DFT results

crystal	system	theory	remark	transition level above valence band of amorphous Al2O3 (0/-1) [eV]
an O vacancy with 2 N in place of 2 O beside it near the interface of amorphous Al2O3 on amorphous SiO2	1.2 Å into the amorphous Al2O3 from interface 1	r²SCAN	one site in one model; includes a wider rearrangement of the stack; an unsure charge correction; the same calculation in HSE06 missed its lab check	2.89